DFT results

r²SCAN molecular dynamics gives the recoil ejection of P from the surface of clean (110) surface of InP (kick 25° from the outward normal at a random open azimuth to the P atom, which has 3 P-In bonds to the surface and lies 0.01 Å below the highest atom, 1.47 nm² cell at 0 K, one trajectory after a recoil of 7.278 eV) a force pulling the P atom back toward the surface at 9.49 fs of 1.97 eV/Å, a force pulling the P atom back toward the surface at 18.42 fs of 2.73 eV/Å, a force pulling the P atom back toward the surface at 28.58 fs of 2.40 eV/Å, a force pulling the P atom back toward the surface at 42.19 fs of 1.63 eV/Å, a force pulling the P atom back toward the surface at 57.36 fs of 1.37 eV/Å and a force pulling the P atom back toward the surface at 79.19 fs of 0.98 eV/Å.